Compound, Symmetry, Case, Method, Remark, Result
Al3Sc, Pm-3m, "K impurity, chemical-potential range limited by precipitation of the pure elements or by vacancies forming spontaneously, without other compounds as competing phases", optB86b-vdW on r2SCAN geometries, the same calculation in r2SCAN missed its lab check, "Q (V_Al mechanism, equilibrium, Al-rich, from the most stable site) 4.35 eV; Q (V_Al mechanism, equilibrium, Sc-rich, from the most stable site) 1.58 eV"
the gas-phase dissociation Te(NHMe)(NEtMe) → Te(NEtMe) + NHMe, -, -, r2SCAN-D4//ωB97X-D3(BJ), not checked against measurements, D_0 1.73 eV
"amorphous multicomponent oxide with In, Ga and Zn cations in a mole ratio of 2:1:2", -, "Zn atom (bonded to 4 O; 2.38 Å from the defect) at interstitial H (charge +1; as a hydroxyl; nearest metals Zn at 2.4 Å, In at 2.7 Å, In at 2.7 Å, In at 2.8 Å and Zn at 2.9 Å)", HSE06 on r2SCAN geometries, such values missed their lab check; a learned potential made the glass, ⁶⁷Zn C_Q 25.3 MHz
a free-standing (001) film of 6 cation layers cut from polar orthorhombic (Pca21) HfO2, -, "polar axis c, 1×2 cell, with 2 × (OH⁻ added on the positive face and H⁺ added on the negative face), doped with 2 Sm for Hf and 1 O vacancy per 52 Å² cell, dopants in the outermost cation layer at the polarization's negative face", LDA on r2SCAN+rVV10 geometries, not checked against measurements; sensitive to the arrangement of H, doping-induced change in the vacuum level difference (positive polar surface minus negative polar surface) -0.78 eV
Q³ α-cristobalite SiO2(101) surface (4.9 SiOH nm⁻²), -, "band of the O-H stretch of weakly hydrogen-bonded OH bonded to Si (the highest in wavenumber of 3 such; one mode per cell) at the reacting site after the step O-H* + HfI4 → O-HfI3* + HI, cell covering 1.6 square nanometres", GGA-PBEsol, "not checked against measurements; the product may have lower forms; rough, from few k-points", IR band intensity per simulation cell (sum over both field directions parallel to the surface) 450 km/mol
clean a-Al2O3 slab, -, "Cl atom (bonded to Al) of intact adsorbed AlCl3, 0.90 nm⁻² coverage", r2SCAN on r2SCAN+rVV10 geometries, "one small patch, and a learned potential made the glass; partly dissociated, with a bond stretched by over 18%; a bond of the surface opens", "Cl Bader charge (ground state) -0.80 e; QTAIM charge of Cl in the presence of the core hole, including the hole's charge 0.05 e; screening electrons gained by the adsorbate with the core hole (Bader count, which overstates charge transfer) 0.11"
bare (010) face of beta-phase Ga2O3, -, "reaction Ga* + 3 HCl(g) + THF(g) → Ga vacancy holding 3 H + GaCl3(THF)(g) at a top Ga atom (originally bonded to 3 O), simulation cell with a 1.37 nm² cross-section parallel to the surface", ωB97M-V//r2SCAN+rVV10, "not checked against measurements; the surface is metastable, as it has a lower form", ΔE_overall per atom removed -5.16 eV
"amorphous multicomponent oxide with In, Ga and Zn cations in a mole ratio of 5:1:6", -, "O atom (neighbours Zn at 1.93 Å (which has 4 O), Zn at 1.94 Å (4 O), Ga at 2.02 Å (5 O), In at 2.25 Å (6 O)), sample 6, generated by quenching, no defect introduced, smeared by 1 eV, energy axis anchored to the peak position measured for ZnO", LAK with a full core hole on r2SCAN geometries, not checked against measurements; a learned potential made the glass, O K-edge absorption cross section at the 1st of 2 peaks 0.96 Mb; cross section at the 2nd of 2 maxima in the O K-edge NEXAFS 0.88 Mb
uncovered (110) face of tantalum, -, "C atom (in C4F2; bonded to C, and to 4 Ta of the surface) of reacted hexafluorobutadiene (split into 4 × F (on Ta) and C4F2 (on Ta)), 0.81 nm⁻² coverage", r2SCAN ΔSCF on r2SCAN+rVV10 geometries, "its lab check passed, but had no case like this; other products may be lower", C 1s core-level binding energy relative to EF (calibrated against one experimental peak) 283.01 eV
"decomposition of adsorbed Ir(cyclo[C(CHCH3)CHCHCHCH])(1,3-cyclohexadiene) to adsorbed Ir(1,3-cyclohexadiene) and adsorbed cyclo[C(CHCH3)CHCHCHCH] on the (111) surface of iridium", -, "chd: 1,3-cyclohexadiene", harmonic transition-state theory on RPBE//rev-vdW-DF2, "an adsorbate's ring lies on the surface, and has nearly left its metal", lg(k_fwd/s⁻¹) at 200 °C 11.2; lg(k_fwd/s⁻¹) at 300 °C 11.7; lg(k_fwd/s⁻¹) at 400 °C 12.1
ZrAl3, I4/mmm, "D0₂₃ type, shear strain on (001) along [110], other five stress components kept at zero", r²SCAN, not checked against measurements, γ_eng at τ_peak 19.2 %
"a-HfO2/a-SiO2 MIM structure (TiN(001) electrodes, added O dose of 1.7 × 10¹⁴ atoms/cm²)", -, Ti atom (bonded to 1 O at 2.02 Å and 4 N at 2.04 to 2.17 Å; 2.2 Å from the defect's centre; in the electrode's outer plane against the amorphous HfO2) at an N vacancy (in the electrode's outer plane against the amorphous HfO2) in a stack, LAK ΔSCF on r2SCAN geometries, "atoms' shifts narrowly missed their lab check; one small model of the interface; the stack has a lower, rebuilt form", Fermi-level-referenced Ti 2p3/2 binding energy (calibrated with one measured line) 455.04 eV; Ti 2p BE shift vs. the mean BE inside the defect-free electrode 0.04 eV